Simulation summary

We ran MACE-MPA-0 (machine-learned potential) on the point defect Zn_Mg in Mg2Hf2Ti [I4/mmm, no. 139] (substitution level 1/10) and found that its substitution energy E_sub is -0.27 eV.
We ran DFT (PBEsol) on the point defect Se_Br (4-fold site) in RbBr2Cl [P-1, no. 2] (substitution level 1/12) and found that its substitution energy E_sub is 1.36 eV.
When the point defect Zn_Al in YAlGe [I4/mmm, no. 139] (substitution level 1/10) is calculated with r2SCAN meta-GGA, the substitution energy E_sub is -0.04 eV.
We ran DFT (PBEsol) on the point defect Ni_Mn in V3Mn2Fe [P4/mmm, no. 123] (substitution level 1/8) and found that its substitution energy E_sub is 0.89 eV.